Simulation summary

1. TiCu$_3$Al$_2$ (P6$_3$/mmc, No. 194), (10$\bar{1}$0) face, 3.5 Å thick film: PET-OMAD-S (machine-learned potential) surface energy 1.92 J/m2
2. Ir$_2$Rh$_7$ (P$\bar{3}$1m, No. 162), (11$\bar{2}$0) face, 4.6 Å thick film: PET-OMat-S (machine-learned potential) surface energy 2.41 J/m2
3. NbVB (I4/mmm, No. 139), (100) face, 6.6 Å thick film: r2SCAN surface energy 3.40 J/m2
4. La$_3$PSe$_2$ (Immm, No. 71), (001) face, 12.8 Å thick film: r2SCAN+SOC surface energy 0.80 J/m2
5. Ta2NbGa2 (P4/mbm), (100) surface, 13.7 Å film: WC (remark: doubtful: it includes the strain energy of another functional's geometry) surface energy 2.92 J/m2
6. Y$_3$Sb$_2$S (P$\bar{3}$m1, No. 164), (10$\bar{1}$0) face, 14.4 Å thick film: HSE03 (remark: doubtful: it includes the strain energy of another functional's geometry) surface energy 1.35 J/m2
7. Sr2Ir2CuSi3 (Amm2), (010) surface, 8.4 Å film: HSE06 (remark: doubtful: it includes the strain energy of another functional's geometry) surface energy 1.32 J/m2
8. CaY$_4$Rh$_5$ (P4/mmm, No. 123), (101) face, 10.0 Å thick film: optB88-vdW (remark: doubtful: it includes the strain energy of another functional's geometry) surface energy 1.90 J/m2
9. B2 PtAl (Pm$\bar{3}$m, No. 221), (110) face, 10.8 Å thick film: PET-OMat-S (machine-learned potential) surface energy 0.95 J/m2
10. ScOsGe (P$\bar{6}$2m, No. 189), (10$\bar{1}$0) face, 18.0 Å thick film: r2SCAN+SOC (remark: doubtful: it includes the strain energy of another functional's geometry) surface energy 2.24 J/m2
11. NiGe$_4$ (P4/nbm, No. 125), (001) face, 10.4 Å thick film: N12 (remark: doubtful: it includes the strain energy of another functional's geometry) surface energy 0.59 J/m2
12. Au$_2$Ag$_6$Sb (Immm, No. 71), (010) face, 17.4 Å thick film: r2SCAN surface energy 0.92 J/m2
13. MnFe$_2$PdNi$_2$ (P4/mmm, No. 123), (110) face, 5.5 Å thick film: PBEsol surface energy 2.27 J/m2
14. MgCd$_3$STe$_3$ (R3m, No. 160), (11$\bar{2}$0) face, 8.9 Å thick film: HSE06 surface energy 0.23 J/m2
15. MoCo$_2$Al (Fm$\bar{3}$m, No. 225), (110) face, 6.2 Å thick film: PBEsol surface energy 2.26 J/m2
16. Sc$_3$BC$_3$ (P4/mmm, No. 123), (110) face, 4.7 Å thick film: PBEsol surface energy 1.30 J/m2